DFT results

r²SCAN+rVV10 gives a film of SrCN₂ (011̄2) on CuGaS₂ (101) a work of separation (WoS) of 0.664 J m-2, a d_min (film–substrate) of 1.97 Å and an interface dipole Δ of -1.04 eV.
r²SCAN+rVV10 predicts that a film of BeO (101̄0) on KLuS₂ (101̄4) has a work of separation (WoS) of 1.22 J m-2, a d_min (film–substrate) of 2.23 Å and an interface dipole Δ of 0.849 eV.
r²SCAN+rVV10 gives a film of Ag₂GeS₃ (100) on Cs₂ZrCl₆ (111) a work of separation (WoS) of 0.221 J m-2, a d_min (film–substrate) of 3.26 Å and an interface dipole Δ of 0.518 eV.
r²SCAN+rVV10 gives a film of YMg (110) on Mg (0001) a work of separation (WoS) of 1.63 J m-2, a d_min (film–substrate) of 2.91 Å and a work function of YMg minus that of Mg of -0.0978 eV.